Simulation summary

| Crystal | Symmetry | Case | Functional | Remark | Result |
|---|---|---|---|---|---|
| Rh₂FeTi₃(110) surface | P4/mmm, tetragonal | t_film = 6.2 Å | PBEsol | doubtful | density of states within about 0.2 eV of the Fermi level 0.899 states/eV per atom |
| AlCo₂Ti₂ | P4/mbm, tetragonal | - | LDA | - | density of states within about 0.2 eV of the Fermi level 0.841 states/eV per atom |
| AlOs | - | (110)-oriented film, thickness ≈ 11 Å, Ir substituted for the outermost Os | PBEsol+SOC | - | density of states within about 0.2 eV of the Fermi level 0.618 states/eV per atom |
| TaNbMoMn | P4mm | (110) surface, 6.6 Å film | PBEsol | - | density of states within about 0.2 eV of the Fermi level 1.092 states/eV per atom; largest spin moment on one atom 1.879 μB |
| PdPtMg₃ | Cmcm, orthorhombic | - | r²SCAN | - | density of states within about 0.2 eV of the Fermi level 0.345 states/eV per atom |
| Nb | Fd-3m, cubic | - | HSE06 | - | density of states within about 0.2 eV of the Fermi level 0.829 states/eV per atom |
| Al₄Cu₃Mn | P4/mmm, tetragonal | - | HSE06 | - | density of states within about 0.2 eV of the Fermi level 0.202 states/eV per atom; spin polarisation near the Fermi level -7.06 %; largest spin moment on one atom 3.458 μB |
| Au₂CaSi₂ | - | (100)-oriented film, thickness ≈ 11 Å, Ag substituted for the outermost Au | HSE06 | - | density of states within about 0.2 eV of the Fermi level 0.308 states/eV per atom |
| InBaTeO₆(11-20) surface | P312, trigonal | t_film = 5.5 Å | r²SCAN | - | density of states within about 0.2 eV of the Fermi level 1.276 states/eV per atom |
| La2RuIr3 | P63/mmc | (10-10) surface, 9.4 Å film | r²SCAN | - | density of states within about 0.2 eV of the Fermi level 0.767 states/eV per atom |
| Ga₆YCa₂ | P6/mmm, hexagonal | - | HSE06 | doubtful | density of states within about 0.2 eV of the Fermi level 0.338 states/eV per atom |
| Fr₃As(0001) surface | P6₃/mmc, hexagonal | t_film = 22.7 Å | v2-sregTM | - | density of states within about 0.2 eV of the Fermi level 0.753 states/eV per atom |
| Ni2CuAl5 | R3m | (11-20) surface, 5.6 Å film | r²SCAN | doubtful | density of states within about 0.2 eV of the Fermi level 0.487 states/eV per atom |
| PtMo₄Ta₅(101) surface | P4/mmm, tetragonal | t_film = 12.6 Å | HSE06 | doubtful: the cells may differ in a second way, such as a distortion that only some of them made, so their differences needn't come from the stated change | density of states within about 0.2 eV of the Fermi level 0.499 states/eV per atom |
| Mg2ZrRh | I4/mmm | - | HISS | - | density of states within about 0.2 eV of the Fermi level 0.396 states/eV per atom |
| ZrPd2Cu | Pmmn | (100) surface, 4.6 Å film | r²SCAN | - | density of states within about 0.2 eV of the Fermi level 0.464 states/eV per atom |
| BiHfTe | R-3m, rhombohedral | 2D form, 1 monolayer | mBEEF | - | density of states within about 0.2 eV of the Fermi level 0.454 states/eV per atom |
| Pd₃PtW₂(110) surface | Pmm2, orthorhombic | t_film = 9.0 Å | MS0 | - | density of states within about 0.2 eV of the Fermi level 0.588 states/eV per atom |
| CuAgLa₂(110) surface | Pmc2₁, orthorhombic | t_film = 3.7 Å | r²SCAN | - | density of states within about 0.2 eV of the Fermi level 1.294 states/eV per atom |
| CrCuBaAs₂ | I-4m2, tetragonal | - | HISS | - | density of states within about 0.2 eV of the Fermi level 0.264 states/eV per atom; spin polarisation near the Fermi level 99.99 %; largest spin moment on one atom 3.512 μB |
| NbTiO₄(100) surface | Pmma, orthorhombic | t_film = 5.8 Å | N12 | - | density of states within about 0.2 eV of the Fermi level 0.421 states/eV per atom; spin polarisation near the Fermi level 43.90 %; largest spin moment on one atom 0.271 μB |
| Nb₃TiC₂N₂(100) surface | I4/mmm, tetragonal | t_film = 4.4 Å | optB88-vdW | - | density of states within about 0.2 eV of the Fermi level 0.485 states/eV per atom |
| SrCaNi3 | P3m1 | (11-20) surface, 6.0 Å film | r²SCAN | - | density of states within about 0.2 eV of the Fermi level 0.768 states/eV per atom; spin polarisation near the Fermi level -29.74 %; largest spin moment on one atom 0.621 μB |
| Ga₂AuPt₂(100) surface | P4/mbm, tetragonal | t_film = 11.1 Å | PBEsol | - | density of states within about 0.2 eV of the Fermi level 0.301 states/eV per atom |